Computed values

Task: estimate the r2SCAN on HSE06 geometries result for a pair made of Be replacing Si and vanadium replacing Si in 4H-SiC (4H polytype, charge -2, spin 1/2, on the hexagonal site of Si and the quasi-cubic site of Si, about Cs symmetry, nucleus: Si with 4 C at 1.85 to 1.89 Å, 3.15 Å from the atom with the most spin, mean of 2 alike) (remark: the isotropic part lacks core polarization).
Answer: Fermi-contact hyperfine coupling a for silicon-29 -23.1 MHz and anisotropic part b of the silicon-29 hyperfine interaction (where A∥ = a + 2b) -1.38 MHz

Task: estimate the r2SCAN on HSE06 geometries result for the S_Si–S_Si complex in diamond cubic Si (charge +1, spin 1/2, about D3d symmetry, nucleus: Si with 4 Si at 2.35 to 2.37 Å, 5.91 Å from the atom with the most spin, mean of 12 alike) (remark: probably depends on the cell's size; sensitive to the k-mesh; the isotropic part lacks core polarization).
Answer: Fermi-contact hyperfine coupling a for silicon-29 -10.3 MHz and anisotropic part b of the silicon-29 hyperfine interaction (where A∥ = a + 2b) -0.40 MHz

Task: estimate the r2SCAN on HSE06 geometries result for the B_Si–S_O complex in α-quartz SiO₂ (space group P3₂21, trigonal) (charge +2, spin 1/2, about C1 symmetry, nucleus: Si with 3 O at 1.58 to 1.60 Å and 1 S at 2.36 Å, 2.36 Å from the atom with the most spin) (remark: the isotropic part lacks core polarization).
Answer: Fermi-contact hyperfine coupling a for silicon-29 23.3 MHz and anisotropic part b of the silicon-29 hyperfine interaction (where A∥ = a + 2b) 0.99 MHz

Task: estimate the HSE06 result for Sc_Hf in hafnon (HfSiO₄) (charge +1, spin 1, about C1 symmetry, nucleus: Si with 4 O at 1.60 to 1.71 Å, 1.71 Å from the atom with the most spin) (remark: a lower, rearranged state exists; the isotropic part lacks core polarization).
Answer: Fermi-contact hyperfine coupling a for silicon-29 13.8 MHz and anisotropic part b of the silicon-29 hyperfine interaction (where A∥ = a + 2b) 0.54 MHz

Q: What does HSE06 give for Re_Si in β-Si₃N₄ (space group P6₃/m, hexagonal) (charge +2, spin 1/2, about Cs symmetry, nucleus: Si with 4 N at 1.70 to 1.80 Å, 3.09 Å from the atom with the most spin, mean of 2 alike) (remark: the isotropic part lacks core polarization)?
A: The Fermi-contact hyperfine coupling a for silicon-29 is -24.1 MHz and the anisotropic part b of the silicon-29 hyperfine interaction (where A∥ = a + 2b) is -1.86 MHz.